{"formula": "GaN(0001), with three F for every four top Ga atoms", "case": "reaction Ga* + F* + CH4(g) → Ga(CH3)* + HF(g) at a top Ga atom (originally bonded to 3 N and 3 F), in-plane supercell area: 1.40 nm2", "xc": "ωB97M-V//r2SCAN+rVV10", "remark": "not checked against measurements; the polar slab has an unscreened field", "ΔE of ligand uptake [eV]": 0.94}
{"formula": "fluorinated β-phase Ga2O3(010) with 11.6 F per square nanometre", "case": "reaction Ga* + pyridine(g) → Ga(py)* (py = pyridine) at a top Ga atom (originally bonded to 3 F and 2 O), in-plane supercell area: 1.37 nm2", "xc": "ωB97M-V//r2SCAN+rVV10", "remark": "not checked against measurements; the surface is metastable, as it has a lower form", "ΔE of ligand uptake [eV]": -2.12}
{"formula": "β-phase ZrF4(100)", "case": "reaction Zr(OCH3)3* + F* + Si(CH3)3(OCH3)(g) → Zr(OCH3)4* + SiF(CH3)3(g) at a top Zr atom (originally bonded to 6 F), in-plane supercell area: 1.54 nm2", "xc": "r2SCAN+rVV10", "remark": "not checked against measurements; a state may be metastable", "ΔE of ligand uptake [eV]": -0.01}
{"formula": "ZnF2(110) plus one ZnF2 unit", "case": "reaction Zn* + F* + Hacac(g) → Zn(acac)* + HF(g) at the added Zn atom (originally bonded to 5 F), in-plane supercell area: 1.65 nm2", "xc": "RPBE//r2SCAN+rVV10", "remark": "not checked against measurements", "ΔE of ligand uptake [eV]": -0.33}
{"formula": "β-phase ZrF4(100)", "case": "reaction Zr* + F* + NH3(g) → Zr(NH2)* + HF(g) at a top Zr atom (originally bonded to 6 F), in-plane supercell area: 1.54 nm2", "xc": "ωB97M-V//r2SCAN+rVV10", "remark": "not checked against measurements", "ΔE of ligand uptake [eV]": 0.84}
{"formula": "LaF3(0001)", "case": "reaction LaCl2* + F* + HCl(g) → LaCl3* + HF(g) at a top La atom (originally bonded to 9 F), 1.33 nm² cell", "xc": "RPBE//r2SCAN+rVV10", "remark": "not checked against measurements", "ΔE of ligand uptake [eV]": 0.10}
{"formula": "alpha-AlF3(11-20)", "case": "reaction Al* + F* + Hhfac(g) → Al(hfac)* + HF(g) at a top Al atom (originally bonded to 5 F), in-plane supercell area: 1.39 nm2", "xc": "RPBE//r2SCAN+rVV10", "remark": "not checked against measurements", "ΔE of ligand uptake [eV]": -0.04}
{"formula": "bare MgO(100)", "case": "reaction Mg(acnac)* + Hacnac(g) → Mg(acnac)2* + H* (on O) (acnac = 4-iminopent-2-en-2-olate) at a top Mg atom (originally bonded to 5 O), 1.41 nm² cell", "xc": "r2SCAN+rVV10", "remark": "not checked against measurements", "ΔE of ligand uptake [eV]": -1.33}
{"formula": "clean bixbyite In2O3(111)", "case": "reaction In(OiPr)* + iPrOH(g) → In(OiPr)2* + H* (on O) at a top In atom (originally bonded to 5 O), in-plane supercell area: 1.78 nm2", "xc": "RPBE//r2SCAN+rVV10", "remark": "not checked against measurements; a state may be metastable", "ΔE of ligand uptake [eV]": -0.41}
{"formula": "a-HfO2 surface, F surface density 6.7 nm⁻²", "case": "reaction HfCl3* + F* + HCl(g) → HfCl4* + HF(g) at a top Hf atom (originally bonded to 5 F and 1 O), in-plane supercell area: 1.19 nm2", "xc": "ωB97M-V//r2SCAN+rVV10", "remark": "not checked against measurements; a state may be metastable; one patch of a glass that a learned potential made; the surface is metastable, as it has a lower form", "ΔE of ligand uptake [eV]": 0.23}
{"formula": "clean monoclinic HfO2(-111) surface", "case": "reaction Hf(hfac)3* + Hhfac(g) → Hf(hfac)4* + H* (on O) at a top Hf atom (originally bonded to 6 O), in-plane supercell area: 1.31 nm2", "xc": "RPBE//r2SCAN+rVV10", "remark": "not checked against measurements; a state may be metastable; crowded by its periodic images", "ΔE of ligand uptake [eV]": 1.34}
{"formula": "fivefold site of ScF3(100)", "case": "reaction Sc(acac)2* + F* + Sn(acac)2(g) → Sc(acac)3* + SnF(acac)(g) at a top Sc atom (originally bonded to 5 F), in-plane supercell area: 1.62 nm2", "xc": "r2SCAN+rVV10", "remark": "not checked against measurements; a state may be metastable; crowded by its periodic images; includes a rearrangement of the surface", "ΔE of ligand uptake [eV]": 1.34}
{"formula": "(0001) surface of fluorinated α-Al2O3, 10.2 F atoms/nm²", "case": "reaction Al(hfac)2* + F* + Hhfac(g) → Al(hfac)3* + HF(g) at a top Al atom (originally bonded to 3 F and 3 O), rebuilt surface geometry, in-plane cell area 1.37 nm²", "xc": "ωB97M-V//r2SCAN+rVV10", "remark": "not checked against measurements; a state may be metastable; crowded by its periodic images; the starting site has a lower form; the surface has many rebuilt forms, and lower ones may exist", "ΔE of ligand uptake [eV]": 0.79}
{"formula": "MnCl2(10-14)", "case": "reaction Mn(CH3)* + Cl* + CH4(g) → Mn(CH3)2* + HCl(g) at a top Mn atom (originally bonded to 5 Cl), 1.58 nm² cell", "xc": "r2SCAN+rVV10", "remark": "not checked against measurements; a state may be metastable", "ΔE of ligand uptake [eV]": 2.68}
{"formula": "GaF3(01-12) with one added GaF3 unit", "case": "reaction Ga(hfac)* + F* + Hhfac(g) → Ga(hfac)2* + HF(g) at the added Ga atom (originally bonded to 6 F), 2.01 nm² cell", "xc": "ωB97M-V//r2SCAN+rVV10", "remark": "not checked against measurements", "ΔE of ligand uptake [eV]": -0.74}
{"formula": "amorphous AlOF model", "case": "reaction AlBr* + F* + HBr(g) → AlBr2* + HF(g) at a top Al atom (originally bonded to 4 F and 2 O), rebuilt surface geometry, in-plane cell area 1.39 nm²", "xc": "RPBE//r2SCAN+rVV10", "remark": "not checked against measurements; a state may be metastable; one site of one small amorphous model", "ΔE of ligand uptake [eV]": 0.70}
{"formula": "(111) CaF2", "case": "reaction Ca(CH3)* + F* + Al(CH3)3(g) → Ca(CH3)2* + AlF(CH3)2(g) at a top Ca atom (originally bonded to 7 F), in-plane supercell area: 1.52 nm2", "xc": "r2SCAN+rVV10", "remark": "not checked against measurements", "ΔE of ligand uptake [eV]": 1.06}
{"formula": "amorphous HfF4", "case": "reaction Hf* + pyridine(g) → Hf(py)* (py = pyridine) at a top Hf atom (originally bonded to 6 F), 1.39 nm² cell", "xc": "ωB97M-V//r2SCAN+rVV10", "remark": "not checked against measurements; one site of one small amorphous model", "ΔE of ligand uptake [eV]": -1.84}
{"formula": "(01-12) InF3", "case": "reaction In* + F* + HCOOH(g) → In(HCOO)* + HF(g) at a top In atom (originally bonded to 6 F), in-plane supercell area: 1.17 nm2", "xc": "r2SCAN+rVV10", "remark": "not checked against measurements", "ΔE of ligand uptake [eV]": -0.64}
{"formula": "surface-fluorinated wurtzite ZnO(10-10), θ(F) = 11.9 nm⁻²", "case": "reaction ZnCl* + F* + HCl(g) → ZnCl2* + HF(g) at a top Zn atom (originally bonded to 4 F and 1 O), in-plane supercell area: 1.34 nm2", "xc": "RPBE//r2SCAN+rVV10", "remark": "not checked against measurements; a state may be metastable; the surface is metastable, as it has a lower form", "ΔE of ligand uptake [eV]": -0.30}